Calculated properties

## the reaction Al(EtCp)I2* → AlI2* + (EtCp)* on Al-terminated Ni2Al3(10-11)
RPBE//rev-vdW-DF2 results
remark: an adsorbate's ring lies on the surface, and has nearly left its metal
activation energy from the adsorbed reactant: 0.63 eV

## wurtzite AlN (P6₃mc, hexagonal), complex formed by substitutional Ti on the Al site and substitutional Sc on the Al site, charge 0, spin 1/2, about Cs symmetry, nucleus: N with 2 Al at 1.85 Å, 1 Sc at 2.03 Å and 1 Ti at 2.03 Å, 2.03 Å from the atom with the most spin
DD-PBE0 on HSE06 geometries results
a_iso(¹⁴N): -3.13 MHz
¹⁴N dipolar HFCC A_dip (A∥ = A_iso + 2A_dip): 1.50 MHz
quadrupolar coupling constant CQ for nitrogen-14: -1.08 MHz
Voronoi spin population of the atom: 0.032 electrons

## diamond (110) (H-terminated apart from the reacting site), reaction B(CH3)3(g) → B(CH3)2* + CH3* (dissociative adsorption) at two bonded surface atoms (bare C and bare C), in-plane supercell area 1.07 nm²
r2SCAN+rVV10 results
zero-point vibrational energy (ZPVE) correction to the barrier height, measured from the adsorbed state: -0.02 eV
difference in zero-point energy between the transition state and the separated reactants: -0.02 eV
ΔZPE_ads before reaction: 0.00 eV
ZPE contribution to the overall reaction energy, from the separated reactants to the product: 0.10 eV

## gaseous CoEt(CO)4, name: tetracarbonyl(ethyl)cobalt
binary-encounter-Bethe (BEB) theory on Hartree-Fock orbitals with an ωB97M-V threshold results
remark: not checked against measurements; its ionization threshold is unsure
Maxwellian EII rate coefficient at kT_e = 2 eV: 3.4e-16 m³/s
Maxwellian EII rate coefficient at kT_e = 3 eV: 2.5e-15 m³/s
Maxwellian EII rate coefficient at kT_e = 5 eV: 1.6e-14 m³/s
Maxwellian EII rate coefficient at kT_e = 10 eV: 9.5e-14 m³/s

## HfSiO₄ (I4₁/amd, tetragonal), complex formed by substitutional Y on the Hf site and substitutional La on the Hf site, ground-state configuration in each charge state
HSEsol results
remark: the supercell may bias an open shell's anisotropy; not checked against measurements
lowest eigenvalue of the elastic dipole tensor in charge state 0 (positive for lattice expansion): 35.7 eV
intermediate principal elastic dipole component, charge 0 (sign convention: positive = expansive): 37.7 eV
highest principal component of the elastic dipole tensor, P_max (charge state 0, positive for expansion of the host): 48.2 eV

## W(110) slab, initially bare, with I surface coverage of 10.6 atoms per square nanometre, removal of one surface atom as WI4(g), 0.85 nm² slab cell
rev-vdW-DF2//r2SCAN+rVV10 results
remark: not checked against measurements; a rebuilt layer, which a real surface needn't reach; an upper bound
lowest removal energy found among the sites, with any ligands supplied by the surface: 1.16 eV

## interstitially incorporated O₂ molecule in amorphous indium-gallium oxide (In:Ga molar ratio of 1:2), averaged over sites bordering voids
HISS results
remark: a learned potential made the glass; not checked against measurements; it may sooner change its charge at most sites; a lower hop is often missed; one hop doesn't show how mobile it is; the sites that gave a value needn't be typical
lowest single-hop migration barrier of O₂ in charge state 0: 1.66 eV

## amorphous SiO₂ with a surface F coverage of 4.1 nm⁻², etch step (*O)2SiF2 + NF3(g) → (*O)SiF3 + *ONF2 (NF3 breaking the Si-O back bond), Si site with initial bond lengths Si-F 1.56, 1.58 Å and Si-O 1.60, 1.61 Å, breaking the 1.61 Å bond, 1.45 nm² cell
rev-vdW-DF2//r2SCAN+rVV10 results
remark: r2SCAN+rVV10 missed its lab check on barriers; a lower path may exist; one patch of a glass that a learned potential made; one site of one small amorphous model; the surface is metastable, as it has a lower form
activation energy from the adsorbed state: 1.87 eV
saddle-point energy relative to the separated-reactant asymptote: 1.62 eV
Ea,rev: 1.83 eV
overall barrier height (largest energy of any state relative to any preceding state): 1.87 eV

## hydroxylated m-ZrO₂(-111) at a bridging OH coverage of 4.5 nm⁻², surface Zr atom (bonded to 6 O, and to N of the adsorbate; 1.5 Å below the adsorbate-free surface's top heavy atom) beside intact adsorbed SiH(NMe2)3, θ = 0.75 nm⁻²
PBEsol ΔSCF on r2SCAN+rVV10 geometries results
remark: its lab check passed, but had no case like this; its calibration, in a metal, may not carry over; a bond of the surface opens; less sure for a transition metal in a compound
Zr 3d5/2 core ionization energy (relative to the vacuum level of the surface with no adsorbate, calibrated using one experimental peak): 185.61 eV

## single Cl atom inserted into amorphous Ru₇₂B₂₈, not ZPE-corrected, mean across cells
RPBE on rescaled r2SCAN geometries results
remark: not checked against measurements; one hop may have a higher saddle; leaves out a cell with no converged saddle; for H in metallic glasses such barriers are mostly above the measured ones; a learned potential made the glass
Ea,perm (per atom, vs. Cl₂ gas): 4.69 eV

## single interstitial La atom in a-La₂Si₂O₇, charge +1, Fermi level at the gap centre, ⟨lowest-energy site⟩ averaged over the simulation cells
PBEsol on r2SCAN geometries results
remark: not checked against measurements; a learned potential made the glass
insertion energy relative to bulk La: -2.26 eV
incorporation energy relative to an isolated La atom: -7.01 eV

## NaCl (Fm-3m), in tension along [111], other stresses relaxed
r²SCAN results
remark: past the first instability in r2SCAN
dilatation at 37.5% applied strain in tension: 30.7 %
dilatation at 40% applied strain in tension: 34.0 %
dilatation at 42.5% applied strain in tension: 37.4 %
dilatation at 45% applied strain in tension: 41.2 %
dilatation at 47.5% applied strain in tension: 45.3 %
dilatation at 50% applied strain in tension: 49.4 %